DFT results

[MS2] MgGa2Se2Te2 (space group C2) (remark: doubtful: it includes the strain energy of another functional's geometry): heat of formation = -0.66 eV atom⁻¹
[PBEsol] In8GaSi (space group P1): heat of formation = 0.09 eV atom⁻¹
[PBEsol] InAlPAs (space group Pmm2): heat of formation = -0.33 eV atom⁻¹
[HSE06] Ni4Au2CuAgPb8 (space group C2/m) (remark: doubtful: it includes the strain energy of another functional's geometry): heat of formation = 0.05 eV atom⁻¹
[PBEsol] SrNiAs2 (space group Cmcm): heat of formation = -0.77 eV atom⁻¹
[r2SCAN] PdNiCu2 (space group R-3m) (remark: doubtful: it includes the strain energy of another functional's geometry): heat of formation = 0.02 eV atom⁻¹
[rSCAN] CsRbNb2N4 (space group F-43m) (remark: doubtful: it includes the strain energy of another functional's geometry): heat of formation = -0.99 eV atom⁻¹
[PET-OMat-S (machine-learned potential)] CaPd4Ga6 (space group P-6m2): heat of formation = -0.60 eV atom⁻¹